MoWHO5 in Imm2, far pair
functional: DFT-r2SCAN
theoretical maximum gap around the Fermi energy: 0.838 eV
theoretical HOMO-LUMO gap: 0.000 eV

HgTiN2 (11-20) surface in P3m1, 5.1 Å film
functional: DFT (LDA)
E_vac − E_CBM: 3.67 eV